DFT results

When GaMg2CuS4 [I-42m] is calculated with DD-r²SCANH with spin-orbit coupling, the excess of the least direct gap over the band gap by DD-r2SCANH is 0.00 eV.